Calculated properties

Q: What does DFT-r2SCAN give for Ti(SO₄)₂ (titanium(IV) sulfate) [R3, No. 146]?
A: The dE_g/dP is 45.5 meV/GPa, the theoretical dE_g/d ln V is -2.12 eV, the theoretical slope of the minimum direct gap vs. ln(V/V0) is -2.27 eV and the modulus of hydrostatic compression is 46.5 GPa.

Q: What does DFT-r2SCAN give for SrCa4Cu2N4 [P4/ncc]?
A: The dE_g/dP is -5.2 meV/GPa, the theoretical dE_g/d ln V is 0.37 eV, the theoretical slope of the minimum direct gap vs. ln(V/V0) is 0.13 eV and the modulus of hydrostatic compression is 71.5 GPa.

Q: What does r2SCAN+U give for Ni1 O9 P3 [Pbcm, No. 57]?
A: The dE_g/dP is 43.7 meV/GPa, the theoretical dE_g/d ln V is -2.20 eV, the theoretical slope of the minimum direct gap vs. ln(V/V0) is -1.99 eV, the logarithmic derivative of the magnetic moment with respect to volume is 1.55 and the modulus of hydrostatic compression is 50.4 GPa.

Q: What does DFT-r2SCAN give for Sr2Pd3O8 [R-3m]?
A: The dE_g/dP is -3.8 meV/GPa, the theoretical dE_g/d ln V is 0.45 eV, the theoretical slope of the minimum direct gap vs. ln(V/V0) is -0.07 eV and the modulus of hydrostatic compression is 119 GPa.

Q: What does DFT-r2SCAN give for Ba1 Ge2 P2 [P4₂mc, No. 105]?
A: The dE_g/dP is -3.2 meV/GPa, the theoretical dE_g/d ln V is 0.17 eV, the theoretical slope of the minimum direct gap vs. ln(V/V0) is 2.12 eV and the modulus of hydrostatic compression is 53.8 GPa.

Task: estimate the r2SCAN+rVV10 result for Be1 Te2 Zn1 [P3m1, No. 156].
Answer: dE_g/dP -26.0 meV/GPa, theoretical dE_g/d ln V 1.44 eV, theoretical slope of the minimum direct gap vs. ln(V/V0) -2.21 eV and modulus of hydrostatic compression 55.5 GPa

Q: What does DFT-r2SCAN give for MgGeSiO5 [C2/c]?
A: The dE_g/dP is 62.1 meV/GPa, the theoretical dE_g/d ln V is -11.5 eV, the theoretical slope of the minimum direct gap vs. ln(V/V0) is -11.4 eV and the modulus of hydrostatic compression is 185 GPa.

Task: estimate the DFT-r2SCAN result for BiMg2O2(PO4) [Cmcm].
Answer: dE_g/dP 20.4 meV/GPa, theoretical dE_g/d ln V -1.91 eV, theoretical slope of the minimum direct gap vs. ln(V/V0) -1.93 eV and modulus of hydrostatic compression 93.5 GPa